Calculated properties

SrCa3Zn2 (space group P4mm)
functional: PET-OMat-S (machine-learned potential)
C44: 15.27 GPa
Hill-averaged Poisson ratio: 0.231
longitudinal wave speed c$_L$ in a polycrystal: 3.745 km s⁻¹
polycrystalline transverse sound velocity: 2.216 km s⁻¹
Debye temperature Θ$_D$ from the average sound velocity: 229.7 K

AgTi$_3$N$_2$ (space group No. 194)
functional: GGA-PBEsol
C44: 48.14 GPa
Hill-averaged Poisson ratio: 0.311
longitudinal wave speed c$_L$ in a polycrystal: 6.655 km s⁻¹
polycrystalline transverse sound velocity: 3.487 km s⁻¹
Debye temperature Θ$_D$ from the average sound velocity: 507.8 K

KNa$_2$At$_3$ (space group No. 164)
functional: PET-MAD-S 1.6 (machine-learned potential)
C44: 8.30 GPa
Hill-averaged Poisson ratio: 0.309
longitudinal wave speed c$_L$ in a polycrystal: 1.948 km s⁻¹
polycrystalline transverse sound velocity: 1.024 km s⁻¹
Debye temperature Θ$_D$ from the average sound velocity: 98.44 K

Al$_6$ZnSiN$_8$ (space group No. 111)
functional: PET-MAD-S 1.6 (machine-learned potential)
C44: 185.6 GPa
Hill-averaged Poisson ratio: 0.228
longitudinal wave speed c$_L$ in a polycrystal: 10.03 km s⁻¹
polycrystalline transverse sound velocity: 5.954 km s⁻¹
Debye temperature Θ$_D$ from the average sound velocity: 898.7 K

VMoC$_2$ (space group No. 194)
functional: PET-OMat-S (machine-learned potential)
C44: 185.7 GPa
Hill-averaged Poisson ratio: 0.242
longitudinal wave speed c$_L$ in a polycrystal: 8.958 km s⁻¹
polycrystalline transverse sound velocity: 5.229 km s⁻¹
Debye temperature Θ$_D$ from the average sound velocity: 804.8 K

Mg5SSe4 (space group I4/mmm)
functional: MACE-MPA-0 (machine-learned potential)
C44: 44.65 GPa
Hill-averaged Poisson ratio: 0.222
longitudinal wave speed c$_L$ in a polycrystal: 5.580 km s⁻¹
polycrystalline transverse sound velocity: 3.335 km s⁻¹
Debye temperature Θ$_D$ from the average sound velocity: 403.2 K

MoNi5 (space group P-62m)
functional: PET-OMat-S (machine-learned potential)
C44: 63.06 GPa
Hill-averaged Poisson ratio: 0.334
longitudinal wave speed c$_L$ in a polycrystal: 5.861 km s⁻¹
polycrystalline transverse sound velocity: 2.924 km s⁻¹
Debye temperature Θ$_D$ from the average sound velocity: 433.1 K

BaSrF2 (space group R-3m)
functional: HSE06
C44: 17.62 GPa
Hill-averaged Poisson ratio: 0.299
longitudinal wave speed c$_L$ in a polycrystal: 3.833 km s⁻¹
polycrystalline transverse sound velocity: 2.053 km s⁻¹
Debye temperature Θ$_D$ from the average sound velocity: 223.0 K